Crystal  Space group  System  Theory  Remark  Result
MoO2Cl2 adsorbed on Si(111), with one OH on each top Si atom  -  coverage 0.87 per nm², reacted: split into MoOCl2 (on O) and O (on Si), 1 Mo-O bond opened  HSE06-D3//r2SCAN+rVV10  not checked against measurements; an idealized termination; other products may be lower  reaction energy for chemisorption from the gas, with reaction at the surface (negative = exothermic) -2.15 eV
monoclinic ZrO2  P21/c  Mn on Zr's site, charge 0, spin 3/2, about C1 symmetry, nucleus: O with 1 Mn at 1.85 Å and 2 Zr at 2.10 Å, 1.85 Å from the atom with the most spin  HSE06 hybrid DFT  -  atomic p spin population ρp (PAW sphere) -0.055 electrons